PBE predicts that Hg2ZnTe3 (No. 44) has an energy of formation of -0.2 eV per atom.
r2SCAN gives the (11-20) surface of ScAlO3 (R3c) (5.1 Å film) a mean distance to the nearest neighbour of 1.883 Å, a distance between the film's outermost nuclei of 4.192 Å and a shortest distance between two atoms of 1.794 Å.
LDA predicts that TaMo2SnSe6S2 (No. 187) has a volume of 20 Å³ per atom.
PBE predicts that the PtSeTe(11-20) surface (No. 156) (7.8 Å film) (remark: doubtful: it includes the strain energy of another functional's geometry) has a surface energy of 0.8 J/m².
PBEsol gives a neutral Al-on-Ga antisite (site 3 of 3) in Ga3Al2N5 (Cm) (30-atom cell) a mean outward shift of the defect site's first shell of neighbours of -0.049 Å and a largest shift of a host atom of 0.051 Å.
EAM (force field) gives the TaW3(0001) surface (No. 166) (5.6 Å film) a surface energy of 3.1 J/m².
PBEsol predicts that NbAs (I41md) has an energy of formation of -0.7 eV per atom.
PET-OMAD-S (machine-learned potential) gives a neutral Ge vacancy (site 12 of 13) in Ge13Si3 (Cm) (32-atom cell, Ge-rich) a defect formation energy of 2.2 eV.
MACE-MPA-0 (machine-learned potential) gives the NiZnSb(110) surface (No. 216) (4.1 Å film) a surface energy of 0.8 J/m².
r2SCAN gives Pd4Sb4TeSe3 (No. 146) a volume of 22 Å³ per atom.
LDA predicts that a neutral B interstitial in BiAs (R3m) (32-atom cell, As-rich) (remark: doubtful: it includes the strain energy of another functional's geometry) has a defect formation energy of 2.6 eV.
PBE+D3(BJ) gives a neutral selenium vacancy defect in GeSSe (No. 164) (54-atom cell) a density of states within about 0.4 eV of the Fermi level of 0.196 states/eV per atom.